tetragonal ScTa3Ag4 (#107) was studied in SOGGA11, where its formation energy equals 0.1 eV/atom.

Within LDA, cubic Na2HgTe (#225) is found to have a formation energy of -0.6 eV/atom.

Within PET-MAD-S 1.6 (machine-learned potential), AgRb2GaF6 (P-3m1) is found to have a formation energy of -2.6 eV/atom.

V2CN (Amm2) was studied in r2SCAN+rVV10, where its formation energy equals -0.7 eV/atom.

tetragonal cadmium indium oxide (CdIn2O4) (#111) was studied in LDA, where its formation energy equals -1.4 eV/atom.

monoclinic SbN2SeS (#12) was studied in LDA, where its formation energy equals -0.1 eV/atom.

AlGa3P2Sb2 (C2) was studied in r2SCAN, where its formation energy equals -0.4 eV/atom.

Within r2SCAN+SOC, tetragonal HfTi3Ta4Ge4 (#107) is found to have a formation energy of -0.5 eV/atom.

Within optB88-vdW, BaSr5Si2O10 (Fmm2) (remark: doubtful: it includes the strain energy of another functional's geometry) is found to have a formation energy of -3.2 eV/atom.

monoclinic Sc2Cu2S2TeSe (#8) was studied in HSE06, where its formation energy equals -1.3 eV/atom.

Within PET-OMat-S (machine-learned potential), rhombohedral Y2ZnCo3 (#166) is found to have a formation energy of -0.2 eV/atom.

Within HSE06, hexagonal YPtGe (#186) (remark: doubtful) is found to have a formation energy of -1.2 eV/atom.